First-principles data

crystal & space group & method & result \\
\hline
Y$_{2}$PdSi$_{2}$ & P4/mbm, tetragonal & r2SCAN & first-neighbor distance r(Si–Si) 2.49 Å; first-neighbor distance r(Pd–Si) 2.59 Å; first-neighbor distance r(Y–Si) 2.88 Å \\
Pd5Cu2Au & I4/mmm & r2SCAN & first-neighbor distance r(Cu–Au) 2.72 Å; first-neighbor distance r(Pd–Cu) 2.72 Å; first-neighbor distance r(Pd–Pd) 2.72 Å \\
BaSrPd2As2 & P-3m1 & r²SCAN+rVV10 & first-neighbor distance r(Pd–As) 2.49 Å; first-neighbor distance r(Sr–Pd) 3.31 Å; first-neighbor distance r(Ba–As) 3.44 Å \\
LaBiRu2O7 & Imma & r2SCAN & first-neighbor distance r(Ru–O) 2.00 Å; first-neighbor distance r(Bi–O) 2.23 Å; first-neighbor distance r(La–O) 2.28 Å \\
Ta$_{5}$Sn$_{2}$Si & I4/mcm, tetragonal & r2SCAN & first-neighbor distance r(Si–Si) 2.57 Å; first-neighbor distance r(Ta–Ta) 2.57 Å; first-neighbor distance r(Ta–Si) 2.68 Å; first-neighbor distance r(Ta–Sn) 2.79 Å \\
ScRuH & Pmma, orthorhombic & r2SCAN & first-neighbor distance r(Ru–H) 1.74 Å; first-neighbor distance r(Sc–H) 2.34 Å \\
Zr$_{4}$CoRh$_{3}$ & Pm, monoclinic & r2SCAN & first-neighbor distance r(Zr–Co) 2.53 Å; first-neighbor distance r(Zr–Rh) 2.59 Å \\
C$_{10}$H$_{18}$O$_{7}$ & P2$_{1}$, monoclinic & r²SCAN+rVV10 & first-neighbor distance r(H–O) 0.98 Å; first-neighbor distance r(C–H) 1.09 Å; first-neighbor distance r(C–O) 1.21 Å \\
magnesium tetraphosphide & P4$_{1}$2$_{1}$2, tetragonal & r2SCAN & first-neighbor distance r(P–P) 2.19 Å; first-neighbor distance r(Mg–P) 2.63 Å \\
Sr6PS4 & Cmcm & r²SCAN+rVV10 & first-neighbor distance r(Sr–S) 2.95 Å; first-neighbor distance r(Sr–P) 3.08 Å \\
La$_{2}$Te$_{2}$S & Ibam, orthorhombic & r²SCAN+rVV10 & first-neighbor distance r(La–S) 2.84 Å; first-neighbor distance r(La–Te) 3.20 Å \\
La$_{2}$Pt$_{3}$CuP$_{4}$ & P-4m2, tetragonal & r2SCAN & first-neighbor distance r(Pt–P) 2.41 Å; first-neighbor distance r(Cu–P) 2.49 Å; first-neighbor distance r(La–P) 3.21 Å \\
RbLiHfSe$_{3}$ & Cmcm, orthorhombic & r²SCAN+rVV10 & first-neighbor distance r(Li–Se) 2.43 Å; first-neighbor distance r(Hf–Se) 2.70 Å; first-neighbor distance r(Rb–Se) 3.40 Å \\
K$_{4}$HgBr$_{6}$ & P4/mnc, tetragonal & r²SCAN+rVV10 & first-neighbor distance r(Hg–Br) 2.54 Å; first-neighbor distance r(K–Br) 3.29 Å \\
Ra2CeTaO6 & C2/m & r²SCAN+U & first-neighbor distance r(Ta–O) 2.00 Å; first-neighbor distance r(Ce–O) 2.36 Å; first-neighbor distance r(Ra–O) 2.92 Å \\
Tl$_{3}$Nd$_{2}$HoS$_{6}$ & C2/m, monoclinic & r²SCAN+rVV10 & first-neighbor distance r(Ho–S) 2.74 Å; first-neighbor distance r(Nd–S) 2.83 Å; first-neighbor distance r(Tl–S) 3.20 Å \\
CaAg$_{2}$Zn & Cmcm, orthorhombic & r2SCAN & first-neighbor distance r(Ag–Zn) 2.55 Å; first-neighbor distance r(Ca–Ag) 3.22 Å \\
Ta2NiTe7 & C2/m & r²SCAN+rVV10 & first-neighbor distance r(Ni–Te) 2.59 Å; first-neighbor distance r(Ta–Te) 2.67 Å \\
CaTaNb2O8 & Cmmm & r2SCAN & first-neighbor distance r(Nb–O) 1.97 Å; first-neighbor distance r(Ta–O) 1.97 Å; first-neighbor distance r(Ca–O) 2.27 Å \\
ZnRu$_{2}$O$_{6}$ & P4$_{2}$/mnm, tetragonal & r2SCAN & first-neighbor distance r(Ru–O) 1.92 Å; first-neighbor distance r(Zn–O) 2.06 Å \\
Co$_{3}$Ni$_{12}$Ir & P4/mmm, tetragonal & r2SCAN & first-neighbor distance r(Co–Ni) 2.45 Å; first-neighbor distance r(Ni–Ni) 2.45 Å; first-neighbor distance r(Ni–Ir) 2.52 Å \\
Ca$_{4}$AsI$_{5}$ & C2/m, monoclinic & r²SCAN+rVV10 & first-neighbor distance r(Ca–As) 2.90 Å; first-neighbor distance r(Ca–I) 3.10 Å \\
CaAlCmO$_{4}$ & I4mm, tetragonal & r2SCAN & first-neighbor distance r(Al–O) 1.84 Å; first-neighbor distance r(Ca–O) 2.29 Å; nearest-neighbour distance d(Cm–O) 2.31 Å \\
CsAgLaBr$_{5}$ & C2/c, monoclinic & r²SCAN+rVV10 & first-neighbor distance r(Ag–Br) 2.69 Å; first-neighbor distance r(La–Br) 2.92 Å; first-neighbor distance r(Cs–Br) 3.52 Å \\
Cu$_{6}$Ge$_{5}$ & C2/c, monoclinic & r2SCAN & first-neighbor distance r(Cu–Ge) 2.44 Å; first-neighbor distance r(Cu–Cu) 2.45 Å \\
Ti6NbPt5 & P2/m & r2SCAN & first-neighbor distance r(Ti–Pt) 2.63 Å; first-neighbor distance r(Ti–Ti) 2.69 Å; first-neighbor distance r(Ti–Nb) 2.76 Å \\
Rh$_{2}$Ir & Immm, orthorhombic & r2SCAN & first-neighbor distance r(Rh–Rh) 2.66 Å; first-neighbor distance r(Rh–Ir) 2.69 Å \\
NaLi2TlBr6 & R3 & r²SCAN+rVV10 & first-neighbor distance r(Li–Br) 2.65 Å; first-neighbor distance r(Tl–Br) 2.75 Å; first-neighbor distance r(Na–Br) 2.84 Å \\
NbCr$_{2}$B$_{2}$ & I4/mmm, tetragonal & r2SCAN & first-neighbor distance r(B–B) 1.74 Å; first-neighbor distance r(Cr–B) 2.22 Å; first-neighbor distance r(Nb–B) 2.48 Å \\
Pd$_{7}$InS$_{2}$ & I4/mmm, tetragonal & r2SCAN & first-neighbor distance r(Pd–S) 2.45 Å; first-neighbor distance r(Pd–In) 2.84 Å; first-neighbor distance r(Pd–Pd) 2.84 Å \\
TlAgPdBr$_{5}$ & C2/c, monoclinic & r²SCAN+rVV10 & first-neighbor distance r(Pd–Br) 2.49 Å; first-neighbor distance r(Ag–Br) 2.62 Å; first-neighbor distance r(Tl–Br) 3.29 Å \\
La1 P2 Rh1 Ru1 & I-4m2 & r2SCAN & first-neighbor distance r(Rh–P) 2.33 Å; first-neighbor distance r(Ru–P) 2.33 Å; first-neighbor distance r(La–P) 3.23 Å \\